{"formula": "a free-standing (010) film of 10 cation layers cut from β (C2/m) Ga2O3", "case": "indexed on a 12.2 × 3.0 × 5.8 Å cell, with 7 H2O taken up on each face per 69 Å² cell", "xc": "r²SCAN+rVV10", "remark": "not checked against measurements", "energy relative to the bulk β (C2/m) phase and free H2O at 0 K [meV per cation]": -109.5}